Calculated properties

| Compound | Symmetry | Method | ΔH_f [eV atom⁻¹] |
|---|---|---|---|
| trigonal RbHgRhCl6 | No. 149 | r²SCAN+rVV10 | -1.20 |
| orthorhombic Li2GeSiSe4 | No. 31 | r2SCAN | -0.79 |
| orthorhombic perovskite CdHfO3 | - | r2SCAN | -2.77 |
| tetragonal HfTaIr6 | No. 123 | r2SCAN | -0.81 |